DFT results

At the DFT (r2SCAN) level, the (10-10) surface of YbCuPb [P63/mmc] (ending in half a plane of Yb over CuPb) shows a vacuum work function of 2.9 eV.

According to r2SCAN+rVV10, a neutral Ga vacancy in In2GaAs3 [I-4m2] (Ga-rich) (remark: ends as As on Ga's site beside a vacancy of As) has an E_form of 3.3 eV.

At the hybrid DFT (HSE06) level, the (001) face of CuC2S2O6F6 (copper(II) triflate) [P-1] (outermost layer 2 F, subsurface F, from the bulk band edges) shows an ionisation energy of 8.6 eV.

At the DFT (r2SCAN) level, the point defect V_O^× in perovskite YRuO3 (8d site (0.19, 0.56, 0.68), O-rich conditions) shows an energy of formation with atoms fixed at their unrelaxed positions of 4.92 eV and a total magnetic moment change ΔM of 0.0 μ_B.

At the DFT (r2SCAN) level, the point defect V_Si^× in STAS (Sr3Al3TaSi2O14) (Si-rich chemical potentials) shows an E_form of 13.1 eV.

At the r2SCAN+U level, MgV2O4 [I41/a] shows a magnetic moment per atom of 0.0 Bohr magnetons per atom.

According to hybrid DFT (HSE06), HfSi2O6 (100) [C2/c] (outermost layer 2 O, subsurface Si and O, from the bulk band edges) has an EA of 2.2 eV.

At the r2SCAN with HSE06 band edges level, F on O's site in Sn7GeO16 [Immm] (site 8l at 0 0.19 0.38, in the growth that favours it most) shows a formation energy at the VBM for charge state +1 of -2.45 eV and a formation energy at the VBM for charge state 0 of 0.36 eV.

According to r2SCAN+U, a neutral O vacancy in Co3(BO3)2 [Pnnm] (site 8h at 0.2 0.71 0.36, O-rich) has a total magnetic moment change ΔM of 0.0 μ_B.

According to r2SCAN with HSE06 band edges, N on Sn's site in antiperovskite Ca3SnO [Pm-3m] has a number of unpaired electrons (q = +1) of 0.00 and a number of unpaired electrons (q = 0) of 1.

At the r2SCAN with HSE06 band edges level, Gd on Bi's site in BiScO4 [Cmmm] shows an unpaired electron count excluding 4f shells at charge 0 of 0.00, an unpaired electron count excluding 4f shells at charge -1 of 1 and an unpaired electron count excluding 4f shells at charge -2 of 0.00.

At the hybrid DFT (HSE06) level, the (Ti_Hf + Mg_Hf) complex in ferroelectric orthorhombic hafnium oxide (remark: the host may rearrange around Mg_Hf–Ti_Hf(0); the host may rearrange around Mg_Hf(0)) shows an association energy (energy released on pairing) for neutral pair from neutral constituents of 0.98 eV.

According to DFT (r2SCAN), CaMn2As2 (11-21) [P-3m1] (outermost layer Mn, subsurface As) has a tensile surface stress τ averaged over in-plane directions of 0.6 N/m.

At the r2SCAN with HSE06 band edges level, Ag vacancy in AgZn2InS4 [I-42m] (in the growth that favours it most) shows a formation energy at the VBM for charge state +1 of 2.17 eV, a formation energy at the VBM for charge state 0 of 1.40 eV and a formation energy at the VBM for charge state -1 of 1.52 eV.

At the r2SCAN+rVV10 level, RbBa4Sb3O (112) [I4/mcm] (outermost layer a half-occupied layer of Rb2O2, subsurface Ba) shows an offset of occupied surface levels above the VB edge of 0.20 eV and a tensile surface stress τ averaged over in-plane directions of 0.5 N/m.

According to DFT (r2SCAN), an excess electron self-trapped as a small polaron in AlSiO3 [P-31m] has a polaron stabilization energy of 1.11 eV, a trap level below the conduction band edge of 2.55 eV and a structural distortion energy ΔE_dist of 1.44 eV.

At the DFT (r2SCAN) level, hexagonal indium nitride (11-20) (outermost layer InN, subsurface InN) shows an out-of-plane displacement of outer indium atoms (positive away from the slab centre) of -0.19 Å and an out-of-plane displacement of outer nitrogen atoms (positive away from the slab centre) of 0.03 Å.

According to DFT (r2SCAN), Sr2BiIrO6 (0001) [R-3] (outermost layer a half-occupied layer of Bi, subsurface Sr) has a local magnetic moment of the topmost Ir atoms of 0.70 μ_B.

According to r2SCAN+rVV10 with HSE06 band edges, the point defect N_S in As2SeS2 [P21/c] (at (0.37, 0.63, 0.38) on a 4e lattice site) (remark: further charges may be stable) has a (+2/0) transition level above the valence band of 0.05 eV, a (+2/0) transition level below the conduction band of 1.74 eV, an acceptor ionization energy (0/-1) of 0.59 eV and a (0/-1) acceptor level below the conduction band of 1.20 eV.

According to hybrid DFT (HSE06), the point defect Au_Si in c-silicon (remark: another spin is within 0.1 eV) has a magnetic moment (q = +1) of 2 μ_B, a magnetic moment (q = 0) of 3 μ_B and a magnetic moment (q = -1) of 0 μ_B.

At the r2SCAN with HSE06 band edges level, the point defect N_O in Pb2(SO4)F2 (lead fluoride sulfate) [C2/c] (site (0.09, 0.36, 0.29), multiplicity 8, Wyckoff letter f) shows a number of unpaired electrons (q = +1) of 2, a number of unpaired electrons (q = 0) of 1 and a number of unpaired electrons (q = -1) of 0.00.

According to hybrid DFT (HSE06), cubic holmium oxide (110) (outermost layer HoO2, subsurface O, 2 Ho, O, HoO2 and Ho4O6, from the bulk band edges) (remark: 4f levels left out) has an ionisation energy of 6.0 eV.

According to DD-RSH-CAM, the point defect Al_Mg in K2Mg2AsP [P4mm] has a (+1/0) donor level above the valence band of 2.66 eV and a donor ionization energy (+1/0) of 0.03 eV.

According to DFT (r2SCAN), hollandite KV4O8 has a magnetic moment per atom of 0.4 Bohr magnetons per atom.

According to r2SCAN+rVV10, BiI2Cl [C2/m] has an exfoliation energy (E_exf) of 9.8 meV/Å², a per-atom exfoliation energy of 57 meV atom⁻¹ and an exfoliation energy E_exf referenced to a more stable stacking sequence of 10.2 meV/Å².

According to r2SCAN+rVV10 with HSE06 band edges, the point defect Ni_As in InAsSe3 [C2/m] (growth conditions giving the lowest defect formation energy) (remark: further charges may be stable) has a formation energy at the VBM for charge state +3 of 1.27 eV, a formation energy at the VBM for charge state +2 of 1.37 eV, a formation energy at the VBM for charge state +1 of 1.31 eV, a formation energy at the VBM for charge state 0 of 1.38 eV, a formation energy at the VBM for charge state -1 of 1.60 eV and a formation energy at the VBM for charge state -2 of 2.92 eV.

According to r2SCAN+rVV10 with HSE06 band edges, the point defect As_S in NbS3 (niobium trisulfide) [P21/c] (at (0.13, 0.07, 0.92) on a 4e lattice site) has a (+1/0) donor level above the valence band of 0.56 eV, a donor ionization energy (+1/0) of 0.54 eV, an acceptor ionization energy (0/-1) of 0.98 eV and a (0/-1) acceptor level below the conduction band of 0.12 eV.

At the DFT (r2SCAN) level, Zr2RuAl3 (10-11) [P63/mmc] (outermost layer Ru, subsurface 2 Al and, on the other side, outermost layer 2 Al, subsurface Zr) shows a surface energy averaged over both terminations of 2.06 J/m^2 and a mean direction-averaged surface stress (tensile positive) of 2.5 N/m.

According to hybrid DFT (HSE06), the point defect V_W in La6WO12 [R-3] has a (-2/-3) triple acceptor level above the valence band of 2.02 eV and a (-2/-3) triple acceptor level below the conduction band of 2.55 eV.

According to r2SCAN+rVV10, a random alloy of Al0.633V0.367Sb [F-43m] has an enthalpy of formation of 0.0 eV/atom.

According to DFT (r2SCAN), the random-alloy phase of Cu2.25Ag0.75PS4 [Pmn21] has a ΔE_mix of 17.1 meV atom⁻¹, a regular-solution interaction parameter of 0.243 eV per shared site, a crystal density of 4.38 g/cc and a relative volume deviation from Vegard's law of -0.1 %.

According to r2SCAN+rVV10 with HSE06 band edges, the point defect V_Cl in TaI2Cl3 [P-1] (Wyckoff 2i, x = 0.27, y = 0.0, z = 0.25, at equilibrium with the decomposition phases) (remark: further charges may be stable) has a formation energy with the Fermi level at midgap of 0.58 eV.